Calculated properties

| Formula | Symmetry | Case | Method | Remark | Result |
|---|---|---|---|---|---|
| Cu3Ga3Te4Se2 | C2 | - | Boltzmann equation in r²SCAN+rVV10 | - | lattice thermal conductivity anisotropy ratio κ_max/κ_min at 300 K (BTE, r2SCAN) 1.04; lowest directional κL at 300 K (r2SCAN, phonon BTE) 7.30 W m-1 K-1; mean relative phonon linewidth at 300 K (BTE, r2SCAN) 1.57 %; average lattice thermal conductivity at 300 K from the Boltzmann transport equation with r2SCAN 7.48 W m-1 K-1 |
| lutetium indium oxide LuInO3 | P6_3cm | - | DFT-HSE06 | - | aa component of the lattice thermal conductivity tensor at 300 K (phonon Boltzmann equation, DFT-HSE06) 8.39 W m-1 K-1; phononic thermal conductivity κph parallel to the crystallographic b axis at 300 K from the BTE at the HSE06 level 8.39 W m-1 K-1; c-axis κl at T = 300 K obtained by solving the BTE at the HSE06 level 9.62 W m-1 K-1; mean free path above which phonons carry half of the heat at 300 K (Boltzmann transport, HSE06) 96.2 nm; mean lattice contribution to the thermal conductivity at 300 K with all elements monoisotopic (Boltzmann equation, HSE06) 8.81 W m-1 K-1; fraction of the scattering of heat-carrying phonons arising from four-phonon (4ph) processes in an HSE06 Boltzmann transport calculation at 300 K 4.0 % |
| MgGeAs2 | I-42d | compare: mixture | RPBE | - | V0 (RPBE) 26.26 Å^3/atom; RPBE formation energy -0.248 eV per atom |
| Hf-Ir compound Hf3Ir | I-42m | - | r²SCAN+rVV10 | the magnetic order is undecided | net spin moment 0.04 Bohr magnetons per atom |
| magnesium zinc nitride MgZn2N2 | P-3m1 | - | optB86b-vdW | - | calculated smallest direct band-gap energy Eg,dir 0.30 eV |
| scandium aluminum silicide Sc2AlSi | Amm2 | - | DFT-r2SCAN | - | current spin polarisation (positive for majority spin) 0.00 %; lowest intraband plasma frequency over all polarization directions 1.83 eV; ħω_p (largest principal component) 4.62 eV; resistivity × mean free path (ρλ) 17.3 10⁻¹⁶ Ω m²; ρ0λ along the optimal transport axis 9.1 10⁻¹⁶ Ω m²; (ρλ)_max (worst axis) 49.5 10⁻¹⁶ Ω m² |
| Mg2GeO4 | Fd-3m | - | r²SCAN, quasi-harmonic to first order | - | average linear CTE at 300 K (r2SCAN) 6.8 ppm/K; average linear thermal expansion coefficient from 300 to 1000 K calculated with r2SCAN 8.8 ppm/K; r2SCAN-calculated mean Grüneisen constant at 300 K 1.20; (∂P/∂T)_V at 300 K (r2SCAN) 3.49 MPa/K |
| copper magnesium tin telluride Cu2MgSnTe4 | I-42m | - | r²SCAN+rVV10 | - | κ_lat along the a axis at 300 K from the phonon Boltzmann equation in r2SCAN 6.43 W m-1 K-1; κph(300 K) parallel to b from the Peierls–Boltzmann equation at the r²SCAN level 6.43 W m-1 K-1; κL along c at 300 K (r2SCAN-BTE) 5.09 W m-1 K-1; phonon mean free path at 50% cumulative lattice thermal conductivity at 300 K (BTE, r2SCAN) 105.6 nm; directionally averaged lattice thermal conductivity κl at 300 K for a monoisotopic composition (Peierls–Boltzmann equation, r2SCAN) 6.08 W m-1 K-1; four-phonon contribution to the total scattering rate of heat-carrying phonons at 300 K (BTE, r2SCAN) 18.2 % |
| Lu2TeO6 | P4_2/mnm | - | DFT-r2SCAN | - | phonon mean free path at 50% cumulative lattice thermal conductivity at 300 K (BTE, r2SCAN) 76.8 nm; directionally averaged lattice thermal conductivity κl at 300 K for a monoisotopic composition (Peierls–Boltzmann equation, r2SCAN) 14.18 W m-1 K-1; four-phonon contribution to the total scattering rate of heat-carrying phonons at 300 K (BTE, r2SCAN) 4.7 % |
| Ir-Nb-Al compound Ir2NbAl | Fm-3m | - | DFT-PBEsol | - | D_calc 13.92 g/cm3; decomposition energy ΔEd (compound minus competing phases) 298 meV atom⁻¹; Fermi-level density of states 1.58 per eV per atom |
| La2Ni4ZnSi3 | P-4m2 | (112) surface, no spin | DFT-r2SCAN | - | surface energy σ 1.30 J/m^2 |
| KB6 | Pm-3m | (100) surface | DFT-r2SCAN | - | surface energy σ 1.34 J/m^2 |